At the PBEsol level, Hg2CdO3 (space group No. 36) (on the lattice of Hg2ZnO3) shows a calculated smallest direct gap of 0.317 eV.